Computed values

| Compound | Symmetry | Method | Result |
|---|---|---|---|
| AuCCoY2 | P4/mmm, #123 | r²SCAN | mean net atomic charge of Y from Bader analysis 1.77 e; mean net atomic charge of Co from Bader analysis -0.13 e; mean net atomic charge of Au from Bader analysis -1.69 e; mean net atomic charge of C from Bader analysis -1.71 e |
| RaS2Se | P-421m, #113 | r2SCAN+rVV10 | mean net atomic charge of Ra from Bader analysis 1.52 e; mean net atomic charge of Se from Bader analysis 0.07 e; mean net atomic charge of S from Bader analysis -0.79 e |
| BSTa | R-3m, #166 | r2SCAN+rVV10 | mean net atomic charge of Ta from Bader analysis 1.72 e; mean net atomic charge of B from Bader analysis -0.86 e; mean net atomic charge of S from Bader analysis -0.87 e |
| CaNi5P2 | Immm | r²SCAN | mean net atomic charge of Ca from Bader analysis 1.38 e; mean net atomic charge of Ni from Bader analysis -0.03 e; mean net atomic charge of P from Bader analysis -0.61 e |
| ordered Ta0.2Nb0.8Ir | P4/mmm, #123 | r²SCAN | mean net atomic charge of Ta from Bader analysis 1.33 e; mean net atomic charge of Nb from Bader analysis 1.22 e; mean net atomic charge of Ir from Bader analysis -1.24 e |
| CoHf2Zn | P4/mmm, #123 | r²SCAN | mean net atomic charge of Hf from Bader analysis 1.24 e; mean net atomic charge of Co from Bader analysis -1.35 e; mean net atomic charge of Zn from Bader analysis -1.12 e |
| AlGa2Y | P4/mmm, #123 | r²SCAN | mean net atomic charge of Y from Bader analysis 1.41 e; mean net atomic charge of Ga from Bader analysis -0.72 e; mean net atomic charge of Al from Bader analysis 0.04 e |
| MnN3Ra3 | P63/m, #176 | r2SCAN+rVV10 | mean net atomic charge of Ra from Bader analysis 1.23 e; mean net atomic charge of Mn from Bader analysis 0.96 e; mean net atomic charge of N from Bader analysis -1.52 e |
| B2Co5GaMg2 | P4/mbm, #127 | r²SCAN | mean net atomic charge of Mg from Bader analysis 1.61 e; mean net atomic charge of Co from Bader analysis -0.46 e; mean net atomic charge of Ga from Bader analysis 0.05 e; mean net atomic charge of B from Bader analysis -0.49 e |
| ordered RbSr0.5Ca0.5F3 | P21/c, #14 | r²SCAN | mean net atomic charge of Rb from Bader analysis 0.90 e; mean net atomic charge of Sr from Bader analysis 1.70 e; mean net atomic charge of Ca from Bader analysis 1.67 e; mean net atomic charge of F from Bader analysis -0.86 e |
| NbPd3Ti4 | P4/mmm, #123 | r²SCAN | mean net atomic charge of Ti from Bader analysis 1.20 e; mean net atomic charge of Nb from Bader analysis -0.61 e; mean net atomic charge of Pd from Bader analysis -1.40 e |
| Sr2ZnGa3Al4 | P-4m2 | r²SCAN | mean net atomic charge of Sr from Bader analysis 1.34 e; mean net atomic charge of Zn from Bader analysis -0.83 e; mean net atomic charge of Ga from Bader analysis -1.76 e; mean net atomic charge of Al from Bader analysis 0.86 e |
| AcMg2In2 | I4/mmm | r²SCAN | mean net atomic charge of Ac from Bader analysis 1.56 e; mean net atomic charge of Mg from Bader analysis 1.36 e; mean net atomic charge of In from Bader analysis -2.14 e |
| BiCl8O2W2 | P-1, #2 | r2SCAN+U+rVV10 | mean net atomic charge of Bi from Bader analysis 1.73 e; mean net atomic charge of W from Bader analysis 2.46 e; mean net atomic charge of O from Bader analysis -1.13 e; mean net atomic charge of Cl from Bader analysis -0.55 e |
| YMg2Au2Zn2 | R-3m | r²SCAN | mean net atomic charge of Y from Bader analysis 1.75 e; mean net atomic charge of Mg from Bader analysis 1.51 e; mean net atomic charge of Au from Bader analysis -2.22 e; mean net atomic charge of Zn from Bader analysis -0.15 e |
| H3O3Sc | R-3, #148 | r²SCAN | mean net atomic charge of Sc from Bader analysis 2.18 e; mean net atomic charge of O from Bader analysis -1.33 e; mean net atomic charge of H from Bader analysis 0.61 e |